{"formula": "monoclinic HfO2(-111) hydroxylated to 2.3 bridged and 2.3 terminal OH groups/nm²", "case": "C atom (bonded to 3 H and N; one of 6 alike) of intact adsorbed Al(NMe2)3, at a coverage of 0.76/nm²", "xc": "r2SCAN+rVV10", "smallest bond length d(C–H) [angstrom]": 1.09, "max. C-H bond distance [angstrom]": 1.10, "d(C–N) [angstrom]": 1.49, "height along the surface normal, measured from the adsorbate-free slab's topmost heavy atom [angstrom]": 1.1}
{"formula": "clean Ta(110)", "case": "C atom (bonded to 3 H and N; one of 2 alike) of intact adsorbed SiMe3(NMe2), at a coverage of 0.81/nm²", "xc": "r2SCAN+rVV10", "smallest bond length d(C–H) [angstrom]": 1.09, "max. C-H bond distance [angstrom]": 1.10, "d(C–N) [angstrom]": 1.49, "height along the surface normal, measured from the adsorbate-free slab's topmost heavy atom [angstrom]": 3.2}
{"formula": "p(2×2) asymmetric-dimer reconstruction of clean Ge(100)", "case": "C atom (bonded to 2 H, C and Ga; C-C 1.53 Å, C-Ga 1.98 Å; one of 2 alike) of intact adsorbed GaEt3, at a coverage of 0.78/nm²", "xc": "r2SCAN+rVV10", "remark": "at best metastable, as a reacted form is lower", "smallest bond length d(C–H) [angstrom]": 1.09, "max. C-H bond distance [angstrom]": 1.10, "height along the surface normal, measured from the adsorbate-free slab's topmost heavy atom [angstrom]": 3.5}
{"formula": "pristine (0001) facet of β-phase Si3N4", "case": "C atom (bonded to 3 H and C; C-C 1.53 Å; one of 3 alike) of intact adsorbed W(NtBu)2(NMe2)2, at a coverage of 0.67/nm²", "xc": "r2SCAN+rVV10", "remark": "the surface is metastable, as it has a lower form; partly dissociated, with a bond stretched by over 18%", "smallest bond length d(C–H) [angstrom]": 1.08, "max. C-H bond distance [angstrom]": 1.09, "height along the surface normal, measured from the adsorbate-free slab's topmost heavy atom [angstrom]": 3.0}
{"formula": "Ru(0001)-p(2×2)-O (θ = 1/4, hcp sites)", "case": "C atom (bonded to 2 H, C and Zn; C-C 1.53 Å, C-Zn 1.97 Å) of intact adsorbed ZnEt2, at a coverage of 0.57/nm²", "xc": "r2SCAN+rVV10", "remark": "at best metastable, as a reacted form is lower", "smallest bond length d(C–H) [angstrom]": 1.09, "max. C-H bond distance [angstrom]": 1.14, "height along the surface normal, measured from the adsorbate-free slab's topmost heavy atom [angstrom]": 1.5}
{"formula": "amorphous InGaZnO4 with 6.9 OH groups/nm²", "case": "C atom (in C6H17HfN2O; bonded to 2 H, N and C; C-N 1.46 Å, C-C 1.53 Å) of the adsorbed product of the step O-Hf(NEtMe)3* + H2O → O-Hf(NEtMe)2(OH)* + HNEtMe (earlier: Hf(NEtMe)4 binds at O-H and loses NEtMe as HNEtMe), at a coverage of 0.86/nm²", "xc": "r2SCAN+rVV10", "remark": "one small patch, and a learned potential made the glass; the surface is metastable, as it has a lower form; the product may have lower forms", "smallest bond length d(C–H) [angstrom]": 1.09, "max. C-H bond distance [angstrom]": 1.10, "height along the surface normal, measured from the adsorbate-free slab's topmost heavy atom [angstrom]": 2.3}
{"formula": "hydroxyl-terminated α-Al2O3(0001) at a bridging OH coverage of 15.3 nm⁻²", "case": "C atom (in a molecule with no bond to the surface; bonded to 3 H and C; one of 12 alike) of intact adsorbed Hf(OtBu)4, at a coverage of 0.73/nm²", "xc": "r2SCAN+rVV10", "smallest bond length d(C–H) [angstrom]": 1.09, "max. C-H bond distance [angstrom]": 1.10, "bonded C–C distance [angstrom]": 1.53, "height along the surface normal, measured from the adsorbate-free slab's topmost heavy atom [angstrom]": 3.2}
{"formula": "pristine (010) facet of Pnma NiSi (smallest lattice constant b)", "case": "C atom (bonded to 3 H and Si; one of 6 alike) of intact adsorbed SiMe3(NHSiMe3), at a coverage of 0.44/nm²", "xc": "r2SCAN+rVV10", "remark": "the thin slab distorts; the surface is metastable, as it has a lower form; at best metastable, as a reacted form is lower", "smallest bond length d(C–H) [angstrom]": 1.09, "max. C-H bond distance [angstrom]": 1.11, "d(C–Si) [angstrom]": 1.85, "height along the surface normal, measured from the adsorbate-free slab's topmost heavy atom [angstrom]": 2.3}